Calculated properties

With r2SCAN on r2SCAN+rVV10 geometries, we obtain for a Hf atom (in C7H13HfN2; bonded to 2 N and 5 C, and to N of the surface) of the adsorbed product of the step N-Hf(C5H5)(NMe2)2* + NH3 → N-Hf(C5H5)(NH2)(NMe2)* + HNMe2 (earlier: HfCp(NMe2)3 binds at N-H and loses NMe2 as HNMe2) on β-Si3N4 (0001) with surface densities of 6.0 nm⁻² for NH2 and 6.0 nm⁻² for NH (coverage 0.67 per nm²) (remark: the product may have lower forms) a Bader charge of Hf (ground state) of 2.32 e, a Bader charge of Hf (with the core hole, counting its charge) of 2.30 e and an adsorbate's gain of Bader electrons with the core hole (which overstates the charge transfer) of 0.29.
Calculations on the reaction BuSH → SBu* + H* (by S-H scission, opening one of the surface's Si-Ge bonds; BuSH = butanethiol) on hydrogen-passivated Si0.5Ge0.5(100)-(2×1) surface with a single H on every dimer atom (1.22 nm² cell, gas at 10 Pa) with transition-state theory on r2SCAN+rVV10 (remark: this method missed its lab check on sticking probabilities; a higher saddle may lie on the way; one random arrangement of the alloy; the product can fall back, so it assumes a further step that takes 1 s; the saddle covers only part of the step) yield a log10 of the net rate per site in s⁻¹, ignoring competing reactions (150 °C) of -11.0, a log10 of the net rate per site in s⁻¹, ignoring competing reactions (250 °C) of -9.1, a log10 of the net rate per site in s⁻¹, ignoring competing reactions (350 °C) of -8.3 and a log10 of the net rate per site in s⁻¹, ignoring competing reactions (450 °C) of -8.9.
Calculations on the gas-phase dissociative electron attachment e⁻ + C2H5Br → CH3CHBr + H⁻ (parent molecule: bromoethane) with r2SCAN-D4//ωB97X-D3(BJ) (remark: not checked against measurements) yield a thermochemical threshold energy at 0 K of 3.24 eV.
Calculations on the initial uptake of SiH3(NSi2H6) after the inhibitor (dimethylamino)trimethylsilane (100 Pa; a full layer wherever it stays) on pristine W(110) compared with an amorphous Si3N4 surface carrying 4.3 NH2 and 4.3 NH groups per nm² (precursor at 10 Pa) with transition-state theory on r2SCAN+rVV10 (no better than guessing on published processes) (remark: this method missed its lab check on sticking probabilities; first steps on ideal surfaces, not a film's selectivity; one patch of a glass that a learned potential made; the slab has a lower form; this approach missed its lab check on selectivity; uptake on Si3N4 may be too low; uptake on W(110) may be too high) yield a log10 of the uptake rate on W(110) over that on Si3N4 (150 °C) of 9.0, a log10 of the uptake rate on W(110) over that on Si3N4 (250 °C) of 8.3 and a log10 of the uptake rate on W(110) over that on Si3N4 (350 °C) of 7.8.
With rev-vdW-DF2//r2SCAN+rVV10, we obtain for the reaction O-H* + MoCl5 → O-MoCl4* + HCl at a full inhibitor layer of aniline (bound by aniline + OH* → C6H6N* + H2O; 4.5 per nm²) on amorphous Al2O3 with 7.2 OH per nm² (1.11 nm² cell) (remark: not checked against measurements; from a constrained structure, not a true saddle; one patch of a glass that a learned potential made; the slab has a lower form) a transition-state energy (relative to the separated reactants) of 3.82 eV, an activation barrier (from the adsorbed state) of 4.38 eV and a shift of the transition-state energy by the inhibitor (inhibited less uninhibited surface, each at its best site) of 4.83 eV.
Calculations on an adatom of Ni on free-standing monolayer PdSe2 (pentagonal) with HSE06 (remark: such values missed their lab check) yield a transition level above valence band (0/-1) of 1.72 eV, a transition level below conduction band (0/-1) of 0.49 eV and a transition level relative to the vacuum level (0/-1) of -4.26 eV.
With RPBE on rescaled rev-vdW-DF2 geometries, we obtain for a layer of atomic N on the Pt(111) surface (4.2 N atoms/nm²) (remark: the same calculation in rev-vdW-DF2 missed its lab check on pure metals; metastable, as a structure with two adatoms bonded lies lower) a mean adsorption energy per N atom (N taken from gaseous NH3 minus 3/2 H2, negative if exothermic) of 1.54 eV.
Calculations on the reaction 1/2 [RhCl(PF3)2]2(g) + 1/2 Zn(C2H5)2(g) → Rh(s) + 1/2 ZnCl2(g) + 2 PF3(g) + 1/2 C2H4(g) + 1/2 C2H6(g) with ωB97M-V with measured sublimation enthalpies (remark: this method missed its lab check) yield a reaction enthalpy at 298 K of -0.25 eV.
Calculations on a Hf atom (in C6H18HfN3; bonded to 3 N, and to 3 Ir of the surface) of the adsorbed product of the step Hf(NMe2)4 → Hf(NMe2)3* + NMe2* on bare Ir(111) (coverage 0.98 per nm²) with PBEsol ΔSCF on r2SCAN+rVV10 geometries (remark: its lab check passed, but had no case like this; its calibration, in a metal, may not carry over; the product may have lower forms; less sure for a transition metal in a compound) yield a core-level Hf 4f7/2 binding energy (from the Fermi level, calibrated to one measured line) of 14.83 eV.
With HSE06, we obtain for a regular Si-Si bond with added F near the interface of Si4O5N2 on Si(001) (1.0 Å into the Si from interface 1) (remark: one site in one model; not checked against measurements) a passivation reaction energy (negative if exothermic) exchanging atoms with F2 molecules (Fermi level at mid-gap of Si) of -3.57 eV and a passivation reaction energy (negative if exothermic) from HF, releasing 1/2 H2 (Fermi level at mid-gap of Si) of -0.66 eV.
Calculations on a loss peak (mostly the O-H stretch of weakly hydrogen-bonded OH bonded to Si) in the infrared difference spectrum (after less before, reacting groups only, field normal to the surface, 20 cm-1 line width) of the step O-H* + Hf(MeCp)2Me(OMe) → O-Hf(MeCp)2(OMe)* + CH4 on α-cristobalite SiO2(101) with 4.9 single silanols per nm² (1.6 nm² cell) with r2SCAN+rVV10 (remark: such values missed their lab check in r2SCAN+rVV10; the product may have lower forms) yield a harmonic wavenumber of 3697 cm-1.
With HSE06 on r2SCAN geometries, we obtain for a Zn atom (bonded to 4 O; 3.55 Å from the defect) at an O vacancy holding one H (charge +1; as H on metal; the missing O was bonded to 1 In, 1 Ga and 1 Zn; nearest metals Ga at 2.0 Å, Zn at 2.3 Å, In at 2.7 Å, Zn at 3.3 Å and Zn at 3.5 Å) in amorphous mixed oxide of indium, gallium and zinc in the atomic proportions 1:3:6 (remark: such values missed their lab check; a learned potential made the glass; includes a lasting rearrangement of the glass) a quadrupole coupling C_Q of ⁶⁷Zn of -15.4 MHz.